At the PBEsol level, Ge3Sn4Si (space group #8) shows a mixing enthalpy with respect to Cm Ge3Si5 and Cm Ge3Sn5 of 23.59 meV/atom.